DFT results

At the perturbation theory for the dielectric response (r2SCAN) level, Zn3PoBr4 (Cm, #8) shows a clamped-ion dielectric constant ε∞ for polaron modeling of 4.51. According to perturbation theory for the dielectric response (r2SCAN), TlAg2AlSe4 (I-4) has a clamped-ion dielectric constant ε∞ for polaron modeling of 9.61. At the perturbation theory for the dielectric response (r2SCAN) level, HfSr2Te4 (Pbam, #55) shows a clamped-ion dielectric constant ε∞ for polaron modeling of 7.97. At the perturbation theory for the dielectric response (r2SCAN) level, pyrite-type MgSe2 shows a clamped-ion dielectric constant ε∞ for polaron modeling of 6.50. At the perturbation theory for the dielectric response (r2SCAN) level, PbNa2S2 (P-3m1, #164) shows a clamped-ion dielectric constant ε∞ for polaron modeling of 5.75. According to r2SCAN meta-GGA, CaBe2N2 (I4/mcm) has a clamped-ion dielectric constant ε∞ for polaron modeling of 4.77 and a static dielectric constant ε0 in the Fröhlich polaron model of 14.0. At the perturbation theory for the dielectric response (r2SCAN) level, Y2Se2S (Cmcm) shows a clamped-ion dielectric constant ε∞ for polaron modeling of 7.39. At the perturbation theory for the dielectric response (r2SCAN) level, CdSb2O4 (C2/m, #12) shows a clamped-ion dielectric constant ε∞ for polaron modeling of 4.86. According to perturbation theory for the dielectric response (r2SCAN), defect chalcopyrite zinc gallium selenide has a clamped-ion dielectric constant ε∞ for polaron modeling of 6.83. According to perturbation theory for the dielectric response (r2SCAN), niobium oxide dibromide (C2, #5) has a clamped-ion dielectric constant ε∞ for polaron modeling of 5.43. At the perturbation theory for the dielectric response (r2SCAN) level, Ag2BaS2 (P-3m1, #164) shows a clamped-ion dielectric constant ε∞ for polaron modeling of 6.48. According to perturbation theory for the dielectric response (r2SCAN), Rb3BP2 (C2/c, #15) has a clamped-ion dielectric constant ε∞ for polaron modeling of 4.02.